DFT results

Compound, Case, Theory, Result
"TS3 (GaCl2(H2O)-AsH2 + HBr, Ga–As cleavage path, GaAs cluster model, aq.)", "3 further explicit waters, etchant at 1 mol/L, its parts already together, a path on which the metal first binds the new group; at this point: Ga-As breaks", ωB97M-V/SMD//B3LYP-D4, Wiberg bond order (WBO) of the gallium–arsenic bond to the leaving group 0.34; charge of the central Ga in Knizia's intrinsic atomic orbital scheme 0.73 e; IAO atomic charge on the departing As atom 0.24 e
"TS1 (GaCl2(H2O)-AsH2 + HF, Ga–As cleavage, GaAs cluster model, aq.)", "3 further explicit waters, etchant at 1 mol/L, a path on which the metal first binds the new group; at this point: Ga-F forms and H transfer", ωB97M-V/SMD//B3LYP-D4, Wiberg bond order (WBO) of the gallium–arsenic bond to the leaving group 0.95; charge of the central Ga in Knizia's intrinsic atomic orbital scheme 0.73 e; IAO atomic charge on the departing As atom -0.11 e; bond order (Wiberg) of the nascent Ga–F bond 0.24
the first transition state in the aqueous cleavage of the Ga-As bond of Ga(OH)2(H2O)-AsH2 (a cluster model of GaAs) by acid hydrolysis with H3O⁺, "2 further explicit waters, etchant at 1 mol/L, hydrolysis; at this point: 3 H transfers", ωB97M-V/SMD//B3LYP-D4, Wiberg bond order (WBO) of the gallium–arsenic bond to the leaving group 0.83; charge of the central Ga in Knizia's intrinsic atomic orbital scheme 1.17 e; IAO atomic charge on the departing As atom 0.14 e
first intermediate in the aqueous cleavage of the Ga-As bond of Ga(OH)2(H2O)-AsH2 (a cluster model of GaAs) by acetic acid, "3 further explicit waters, etchant at 1 mol/L, a path on which the metal first binds the new group; at this point: with the bond whole and no new group other than water on the metal", ωB97M-V/SMD//B3LYP-D4, Wiberg bond order (WBO) of the gallium–arsenic bond to the leaving group 0.68; charge of the central Ga in Knizia's intrinsic atomic orbital scheme 1.19 e; IAO atomic charge on the departing As atom 0.40 e
the intermediate in the aqueous oxidation of the Ga-As bond of Ga(OH)2(H2O)-AsH2 (a cluster model of GaAs) by H2O2, "2 further explicit waters, etchant at 1 mol/L, multistep oxidation; at this point: with the bond whole and no new group other than water on the metal after the oxidant has split", ωB97M-V/SMD//B3LYP-D4, Wiberg bond order (WBO) of the gallium–arsenic bond to the leaving group 0.61; charge of the central Ga in Knizia's intrinsic atomic orbital scheme 1.21 e; IAO atomic charge on the departing As atom 0.82 e
second transition state in the aqueous oxidation of the Ga-As bond of Ga(OH)2(H2O)-AsH2 (a cluster model of GaAs) by H2O2, "4 further explicit waters, etchant at 1 mol/L, multistep oxidation; at this point: 2 H transfers", ωB97M-V/SMD//B3LYP-D4, Wiberg bond order (WBO) of the gallium–arsenic bond to the leaving group 0.71; charge of the central Ga in Knizia's intrinsic atomic orbital scheme 1.15 e; IAO atomic charge on the departing As atom 0.85 e
second transition state for Ga–As bond cleavage in Ga(OH)2(H2O)-AsH2 (GaAs cluster model) by H3PO4 in aqueous solution, "1 further explicit water, etchant at 1 mol/L, a path on which the metal first binds the new group; at this point: 2 H transfers", ωB97M-V/SMD//B3LYP-D4, Wiberg bond order (WBO) of the gallium–arsenic bond to the leaving group 0.80; charge of the central Ga in Knizia's intrinsic atomic orbital scheme 1.14 e; IAO atomic charge on the departing As atom 0.11 e
first transition state in the aqueous oxidation of the Ga-As bond of Ga(OH)2(H2O)-AsH2 (a cluster model of GaAs) by H2O2, "no further explicit waters, etchant at 1 mol/L, multistep oxidation; at this point: Ga-O forms, Ga-O breaks and H transfer", ωB97M-V/SMD//B3LYP-D4, Wiberg bond order (WBO) of the gallium–arsenic bond to the leaving group 0.98; charge of the central Ga in Knizia's intrinsic atomic orbital scheme 1.05 e; IAO atomic charge on the departing As atom -0.10 e; bond order (Wiberg) of the nascent Ga–O bond 0.26